Simulation summary

Task: estimate the DFT (PBE) result for InBiSb2Se2Te4 in Pm.
Answer: mean distance from Bi to its 6 nearest neighbours 3.055 Å and mean distance from In to its 6 nearest neighbours 3.012 Å

Q: What does PET-OMAD-S+D3(BJ) (machine-learned potential) give for ordered Mg0.25Cd0.5Zn0.25S in Cm?
A: The volume is 22 Å³/atom.

Task: estimate the r2SCAN meta-GGA result for TaNbCo3Ga in P-6m2 (remark: doubtful: it includes the strain energy of another functional's geometry).
Answer: formation energy -0.2 eV/atom

Task: estimate the DFT (PBE) result for aluminum at the zinc position (site 2 of 2) in CdZn2Se3 in P3m1 (25% Al substitution).
Answer: lattice constant a 4.225 Å, lattice constant c 10.16 Å, mean distance from the doped site to its 4 nearest neighbours 2.520 Å and change in volume per atom 2.828 %

Q: What does DFT (PBE) give for germanium at the phosphorus position (8-fold site) in K8LiAlP4 in C2/m (25% Ge substitution)?
A: The net spin moment of the cell is 1.027 μB and the largest spin moment on one atom is 0.162 μB.

Q: What does PET-OMAD-S+D3(BJ) (machine-learned potential) give for Sc2GaIn3N6 in C2/m?
A: The transverse speed of sound in a polycrystal is 3.849 km/s and the elastic Debye temperature is 568.3 K.

Q: What does DFT (PBEsol) give for spinel MnRh2O4?
A: The lattice constant a is 8.540 Å.
In the lab, it shows a = 8.613 Å (spinel).

Q: What does DFT (PBEsol) give for Na4Fe3ZnAs4 in Pmm2 (remark: doubtful: it includes the strain energy of another functional's geometry)?
A: The formation energy is -0.2 eV/atom.

Q: What does PBE+D3 give for an isolated sheet of SnHgSe2 in Cm (1 monolayer)?
A: The calculated smallest direct gap is 1.436 eV.

Q: What does DFT (PBEsol) give for ordered AlSb0.25As0.5P0.25 in P-42m?
A: The mean electron effective mass is 0.18 m_e.

Q: What does DFT (PBEsol) give for the (001) surface plane of HfO2 in Pbca (5.1 Å thin film)?
A: The electron affinity is 4.3 eV.
When HfO2 (phase not stated) is measured, the electron affinity is 2.5 eV.

Q: What does HSE03 give for ordered Sc0.75Al0.25N in Pm-3m (remark: doubtful: it includes the strain energy of another functional's geometry)?
A: The energy of mixing from ScN and AlN in the Fm-3m structure is 138.3 meV/atom.

Q: What does PBE+D3(BJ) give for antimony at the selenium position (site 2 of 3) in ordered In0.25Ga0.75Te0.25Se0.75 in P3m1 (1-in-12 replacement) (remark: doubtful)?
A: The net spin moment of the cell is 0.334 μB and the largest spin moment on one atom is 0.079 μB.

Task: estimate the DFT (PBEsol) result for the (11-20) surface plane of ZrWC2 in P-6m2 (9.3 Å thin film).
Answer: mean distance to the nearest neighbour 2.134 Å, distance between the film's outermost nuclei 7.966 Å and shortest distance between two atoms 2.023 Å

Q: What does r2SCAN meta-GGA give for O substituting for N in TaMoCN in P-6m2 (1 in 8)?
A: The density of states within about 0.4 eV of the Fermi level is 0.458 states/eV per atom.

Task: estimate the DFT (PBE) result for neutral hydrogen in an interstitial position in tetragonal WSi2 (tungsten-rich, 27 atoms/cell) (remark: doubtful: it includes the strain energy of another functional's geometry).
Answer: formation energy 1.7 eV